r2SCAN+rVV10 predicts that a film of MgAl2O4(110) on InGaAs2(112) [zincblende (110)] has a work of separation of 1.14 J/m², a smallest cross-interface atomic separation of 1.94 Å and a dipole-induced potential shift at the interface of -0.30 eV.